triclinic Ac₂Si₂S₇ in #2
functional: hybrid DFT (HSE06)
frequency of the most intense IR-active phonon with the HSE06 hybrid functional: 480 cm-1
band strength A of the most intense infrared absorption with the HSE06 hybrid functional: 603 km/mol per formula unit
summed intensity of all IR-active modes per unit volume with the HSE06 hybrid functional: 19.42 km/mol per Å³
fraction of the total IR intensity in the strongest line (HSE06): 12 %
highest Γ-point phonon frequency without LO–TO splitting (HSE06): 593 cm-1